{"formula": "YScN2", "sg": "Cmmm", "xc": "HSE06", "formation energy [eV/atom]": -1.89}
{"formula": "HfGe", "sg": "P63/mmc", "xc": "rSCAN", "formation energy [eV/atom]": -0.67}